First-principles data

With r2SCAN+rVV10, we obtain for the (010) surface of triclinic Au3AlN20O56 (P-1, #2) a surface energy σ of 0.2 J/m^2.
Calculations on the (100) surface of alacranite (As8S9) (P2/c, #13) with r2SCAN+rVV10 yield a surface energy σ of 0.2 J/m^2.